Computed values

aluminum monoselenide (AlSe), 2D sheet, in-plane εxx = εyy = -1%
functional: MACE-MPA-0 (machine-learned potential)
E(ε) − E(0): 1.668 meV per atom
mean in-plane 2D stress (positive = tensile): -0.912 N/m

MgCd₂S₂Se in I4mm
functional: DFT (PBEsol)
remark: doubtful: the gap is so narrow that the bands may be crossed or inverted
calculated energy gap: 0.1 eV

ordered InSe₀.₅S₀.₅ in P6̄m2
functional: DFT-LDA
remark: without LO-TO splitting
top zone-centre optical mode: 282 cm-1

ordered ZrS₀.₂Se₁.₈ in P3m1, -2% biaxial strain parallel to (0001)
functional: HSE06+D3
cell length a: 3.688 Å
c: 31.64 Å
mass density: 5.344 g/cm3
mean distance to the closest neighbouring atom: 2.650 Å
minimum first-shell coordination distance d_min of Zr: 2.548 Å
longest Zr bond length in the first coordination shell: 2.679 Å

Ni₂CoAl₃ in Cmmm, with the lattice vectors of Ru₂CoAl₃
functional: DFT (PBEsol)
magnetic moment per atom: 0.1 μB per atom

Fe3CoMnNi in P4mm, +1.6% biaxial strain in the (001) plane
functional: MEAM (force field)
E(ε) − E(0): 2.577 meV per atom
half-trace of the in-plane stress tensor (compression negative): 2.252 GPa

YRu in Pm3̄m, -0.75% strain applied along the [111] axis
functional: HSE06 hybrid DFT
cell volume per atom: 19 Å^3/atom

LaZr2Sn in Cmcm
functional: HSE06 hybrid DFT
cell volume per atom: 28 Å^3/atom

RnF₃ in P2₁/c
functional: DD-RSH-CAM
calculated energy gap: 7.2 eV

Ta₄MoRuC₂N₄ in Cm, +0.5% biaxial strain parallel to (001)
functional: DFT (PBEsol)
DOS near EF (about ±0.4 eV): 0.436 states/eV per atom
E(ε) − E(0): 0.745 meV per atom
half-trace of the in-plane stress tensor (compression negative): 2.317 GPa

SrCo₂Ga₅ in Immm
functional: PET-OMat-S (machine-learned potential)
cell volume per atom: 18 Å^3/atom

HfZrS₃ in C2/m
functional: r2SCAN meta-GGA
minimum first-shell coordination distance d_min of Zr: 2.555 Å
longest Zr bond length in the first coordination shell: 2.620 Å